Calculated properties

compound & space group & case & method & remark & result \\
\hline
Rb$_{2}$ZrBr$_{6}$ & Fm$\bar{3}$m, No. 225 & - & DFT-PBEsol & without LO-TO splitting & highest optical phonon frequency at Γ 227 cm^-1 \\
Ba2AlTaO6 & Fm-3m & at 8 GPa & DFT-r2SCAN & - & lowest zone-center optical phonon frequency (negative if imaginary) 150.3 cm^-1; direction-averaged optical dielectric constant 4.339; isotropically averaged refractive index n(λ → ∞) 2.083; birefringence (n$_{e}$ − n$_{o}$) 0.000 \\
BaZrAsPO$_{8}$ & Cm, No. 8 & - & rev-vdW-DF2 & doubtful & effective mass of electrons 1.72 m₀ \\
MoNi$_{2}$ & Cmcm, No. 63 & - & DFT-r2SCAN & - & DOS near E$_{F}$ (about ±0.2 eV) 0.794 states/eV per atom \\
IrRuCuAl & F-43m & - & DFT-PBEsol & without LO-TO splitting & highest optical phonon frequency at Γ 333 cm^-1 \\
mercury telluride (HgTe) & P4$_{2}$/mnm, No. 136 & - & DFT (LDA) & - & lowest zone-center optical phonon frequency (negative if imaginary) 11.34 cm^-1 \\
ordered Zr$_{0.5}$Hf$_{0.5}$Zn$_{2}$ & F$\bar{4}$3m, No. 216 & - & HSE12s & - & DOS near E$_{F}$ (about ±0.2 eV) 1.104 states/eV per atom \\
BeZn$_{3}$SeTe$_{3}$ & Pmm2, No. 25 & - & DFT-r2SCAN & - & V/N 25.5 Å3/atom \\
Nb$_{2}$RuCu & Fm$\bar{3}$m, No. 225 & - & BEEF-vdW & - & lowest zone-center optical phonon frequency (negative if imaginary) 60.86 cm^-1 \\
ordered Ti$_{0.5}$Zr$_{0.5}$S$_{0.5}$Se$_{1.5}$ & P1, No. 1 & - & rVV10 & - & max. Γ phonon freq. (computed cell) 303.9 cm^-1 \\
RuB & P63/mmc & - & revTPSS & - & DOS near E$_{F}$ (about ±0.2 eV) 0.242 states/eV per atom; average v$_{F}$ 7.010 10⁵ m/s; total-energy difference E − E_P$\bar{6}$m2 64.54 meV/atom \\
PtN2 & Pa-3 & +0.8% biaxial strain in the (001) plane & DFT-PBEsol & - & static dielectric constant ε$_{0}$ 20.4 \\